When PdSn3 (Cmcm) is calculated with r2SCAN, the interband contribution to ε_2 at 0.5 eV is 118, the interband contribution to ε_2 at 0.75 eV is 81, the interband contribution to ε_2 at 1 eV is 61, the interband contribution to ε_2 at 1.25 eV is 46, the interband contribution to ε_2 at 1.5 eV is 34 and the interband contribution to ε_2 at 2 eV is 24. We ran r²SCAN + SOC on KAs2F7 (P2_1/c) and found that its valence-band spin-splitting energy is 0.00 meV, its valence-band spin-splitting constant is 0.00 eV Å, its conduction-electron spin splitting is 0.00 meV and its spin-splitting parameter α of the conduction band is 0.00 eV Å. We ran r2SCAN on LaNbB4 (P6/mmm) and found that its interband contribution to ε_2 at 3 eV is 14 and its interband contribution to ε_2 at 5 eV is 10. When Sc6PdGa2 (Immm) is calculated with r2SCAN, the saturation magnetisation μ_0M_s is 0.028 T and the spin polarization at the Fermi level is 8 %. We ran r2SCAN on Ta6Nb3Au (P2_1/m) and found that its worst-axis resistivity scaling figure of merit ρ_0 × λ is 22.8 ×10⁻¹⁶ Ω m². We ran r2SCAN on RhNb3(PO4)6 (R3) and found that its average volume of rhodium atoms by Bader partitioning is 11.7 Å³, its average volume of niobium atoms by Bader partitioning is 8.8 Å³, its average volume of phosphorus atoms by Bader partitioning is 2.8 Å³ and its average volume of oxygen atoms by Bader partitioning is 16.1 Å³. We ran r²SCAN+U on TlV(SO4)2 (P-3) and found that its electric field gradient V_zz at S is -2.81 ×10²¹ V/m², its EFG asymmetry (S) is 0.00, its absolute value of the nuclear quadrupole coupling constant of sulfur is 4.72 MHz and its highest pure quadrupole resonance frequency of sulfur is 2.36 MHz. Experimentally, CrF3 (R-3c) has a bulk modulus of 29.2 GPa. We ran r²SCAN+U on chromic fluoride (CrF3) (Pnma) and found that its K_0 is 45 GPa.